Calculated properties

Q: What does DFT-PBE give for tetragonal ordered Nb0.5Ta0.5C [#123]?
A: The ρ_calc is 11.02 g/cm3, the avg. NN distance rNN is 2.237 Å, the a is 3.168 Å, the cell length c is 4.474 Å and the average distance from the Nb site to its 6 nearest neighbors is 2.239 Å.

Task: estimate the DFT-PBEsol result for Nb2PtNiSi2 [P21/m].
Answer: ρ_calc 9.743 g/cm3, avg. NN distance rNN 2.411 Å, a 6.300 Å, unit cell dimension b 3.738 Å, cell length c 7.179 Å and β angle of the conventional unit cell 91.75 °

Q: What does DFT-PBE give for rhombohedral Nb2Ni3Ag [#166]?
A: The ρ_calc is 9.109 g/cm3, the avg. NN distance rNN is 2.595 Å, the a is 4.909 Å, the cell length c is 12.31 Å and the average distance from the Ni site to its 12 nearest neighbors is 2.686 Å.

When AlNb3 (Pm-3n) is measured, the density is 7.272 g/cm³ (X-ray).
Task: estimate the DFT-PBEsol result for cubic AlNb3 [#225].
Answer: ρ_calc 7.432 g/cm3, avg. NN distance rNN 2.810 Å, a 6.489 Å and average distance from the Nb site to its 8 nearest neighbors 2.810 Å

Q: What does DFT-PBEsol give for rhombohedral Mo6NiS8 [#148]?
A: The ρ_calc is 5.806 g/cm3, the avg. NN distance rNN is 2.344 Å, the a is 9.250 Å, the cell length c is 10.31 Å and the average distance from the S site to its 4 nearest neighbors is 2.407 Å.

Experiment gives Ta (Im-3m) a density of 16.6 g/cm³ (bulk) and a = 3.3 Å (bcc, 298 K).
Task: estimate the DFT-PBE result for Ta [Im-3m].
Answer: ρ_calc 16.46 g/cm3, avg. NN distance rNN 2.873 Å, a 3.318 Å and average distance from the Ta site to its 8 nearest neighbors 2.873 Å

Task: estimate the r2SCAN+D3(BJ) result for TiSnS4 [P-6m2].
Answer: ρ_calc 3.884 g/cm3, avg. NN distance rNN 2.524 Å, a 3.464 Å, cell length c 12.13 Å and average distance from the Ti site to its 6 nearest neighbors 2.479 Å

Experiment gives Lu2Ti2O7 (Fd-3m) a density of 7290 kg/m³, or 7.29 g/cm³ and a = 10.019 Å (cubic pyrochlore).
Task: estimate the DFT-PBEsol result for pyrochlore Lu2Ti2O7.
Answer: ρ_calc 7.490 g/cm3, avg. NN distance rNN 2.002 Å, a 9.963 Å and average distance from the Ti site to its 6 nearest neighbors 1.944 Å